DFT results

SnGeBi4Se8 (C2/m) by rVV10 → mean distance from the Se site to its first shell of neighbours 3.006 Å
HfZrNb2Se8 (P2/m) by PBE → mean distance from the Se site to its first shell of neighbours 2.978 Å
TaVSe5 (C2/m) by PBE → mean distance from the Se site to its first shell of neighbours 2.497 Å
CdZnNb2Se7 (C2) by PBEsol → mean distance from the Se site to its first shell of neighbours 2.533 Å
ZrTiSe4 (P21) by PBE → mean distance from the Se site to its first shell of neighbours 2.705 Å
NiSbSe4 (P2/m) by PBEsol → mean distance from the Se site to its first shell of neighbours 2.438 Å
WSe3 (C2/m) by PBEsol → mean distance from the Se site to its first shell of neighbours 2.472 Å
BiSbSe3 (C2/m) by PBE+D3(BJ) → mean distance from the Se site to its first shell of neighbours 2.904 Å